3C-silicon carbide in F-43m, gallium substitutional on carbon (Ga_C), charge state +1, 2 unpaired electrons, free-carrier scattering neglected, defect concentration 1 × 10²⁰ cm⁻³ / r²SCAN + T-matrix and Boltzmann transport (remark: this method missed its lab check on dopants that give free carriers; the defect's scattering is probably a little low; leaves out scattering by the defect's spin or reorientation; may not be converged in the phonon mesh; rough, as its electronic state depends on the k-points) / κ_lat at 300 K with boundary scattering (L = 20 nm) 26.0 W m⁻¹ K⁻¹ / κ_lat at 300 K with boundary scattering (L = 100 nm) 49.7 W m⁻¹ K⁻¹ / κ_lat at 300 K with boundary scattering (L = 1000 nm) 73.9 W m⁻¹ K⁻¹